| Formula | Case | Method | Remark | ¹⁷O C_Q [MHz] |
|---|---|---|---|---|
| a-InGaZnO4 (cooling rate 3 K/ps) | O atom (bonded to 2 Ga and 2 Zn; 2.79 Å from the defect) at an O vacancy holding one H (charge +1; as H on metal; the missing O was bonded to 2 In, 1 Ga and 1 Zn; nearest metals Ga at 1.6 Å, Zn at 2.0 Å, In at 2.2 Å, In at 2.6 Å and Zn at 3.3 Å) | LAK on r2SCAN geometries | such values missed their lab check; a learned potential made the glass | 2.66 |